Computed values

We ran HSE06 on r2SCAN geometries on substitutional Si on the Al site at a perfect basal ⟨a⟩ screw dislocation in aluminium nitride (AlN) (P6₃mc) (Burgers vector 1/3⟨11-20⟩, line along ⟨11-20⟩, core structure: shuffle set, in the middle of a six-membered ring, one defect per 12.4 Å of line) (remark: the same calculation in r2SCAN missed its lab check in Si) and found that its defect–dislocation interaction energy, attraction counted as positive, Fermi energy 0.27 eV above the valence band edge is 0.13 eV and its defect–dislocation interaction energy, attraction counted as positive, Fermi energy 5.28 eV above the valence band edge is 2.62 eV.